r2SCAN+U gives ScAlB2O6 (C2/c, #15) (spin polarisation off) a crystal density of 3.90 g cm⁻³.